Calculated properties

CsCl-type LaTl | RPBE | cell length a: 4.042 angstrom; vs expt.: a = 3.922 Å (CsCl type, 298 K)
fluorite-type CoSi2, vacancy–Pt complex (VCo–PtCo), most stable configuration on the diffusion path | r2SCAN (remark: a rival form or path lies close; not checked against measurements) | relaxation volume ΔV_rel: 4.8 Å^3